Calculated properties

r2SCAN+rVV10 predicts that monoclinic AuGe2Se2 (space group #12) has a volume per atom of 22.8 Å3/atom.

r2SCAN+rVV10 predicts that Rb2Ba3I8 (space group C2/m) has a volume per atom of 55.9 Å3/atom.

r2SCAN+rVV10 predicts that orthorhombic TiOF2 (space group #20) has a volume per atom of 12.1 Å3/atom.

r2SCAN predicts that tetragonal ScInGa2 (space group #123) has a volume per atom of 18.9 Å3/atom.